{"formula": "rhombohedral BiFeO3", "case": "phosphorus dopant on an oxygen site (PO), 1 in 18", "xc": "r2SCAN meta-GGA", "net spin moment of the cell [μB]": 1, "largest spin moment on one atom [μB]": 3.748}
{"formula": "ordered Sn0.5Ge0.5", "sg": "Pmma", "xc": "PBE+D3(BJ)", "volume [Å³/atom]": 29.3}
{"formula": "Ag2Cu2Al (110) surface", "sg": "I4mm", "case": "6.3 Å film", "xc": "DFT (PBEsol)", "density of states within about 0.2 eV of the Fermi level [states/eV per atom]": 0.371}
{"formula": "ordered In0.8Ga0.2As (010) surface", "sg": "Imm2", "case": "10.8 Å film", "xc": "RPBE", "remark": "doubtful: it includes the strain energy of another functional's geometry", "surface energy [J/m2]": 0.36}
{"formula": "Ge9Sn", "sg": "R3m", "case": "neutral Ge vacancy (site 5 of 9), 30-atom cell, Sn-rich", "xc": "PET-OMAD-S (machine-learned potential)", "formation energy [eV]": 2.33}
{"formula": "PtNi3Al4", "sg": "R3", "xc": "DFT (PBEsol)", "remark": "doubtful", "density of states within about 0.4 eV of the Fermi level [states/eV per atom]": 0.263}
{"formula": "MoReS4", "sg": "Pm", "case": "2D form, 1 layer", "xc": "DFT-LDA", "density of states within about 0.2 eV of the Fermi level [states/eV per atom]": 0.505}
{"formula": "AsI3", "sg": "R-3", "expt.": "band gap = 2.08 eV (293 K, indirect, optical absorption)", "xc": "r2SCAN+rVV10", "theoretical band gap [eV]": 2.35}